DFT results

compound & space group & theory & result \\
\hline
Ba6Pt2Cu & C2/m & r²SCAN+rVV10 & shear modulus μ 6.1 GPa; Young's modulus of elasticity 15.8 GPa; negative ratio of transverse to axial strain 0.30; ρ 5.25 g/cm³; bulk modulus (K) 12.1 GPa; universal anisotropy 1.2 \\
K$_{2}$AuOH & P2$_{1}$/m, No. 11 & r²SCAN & m$_{e}$* at 14° from [10−1] 0.45 mₑ; conduction-band effective mass along the [101] axis 0.51 mₑ; m$_{e}$*[010] 0.66 mₑ \\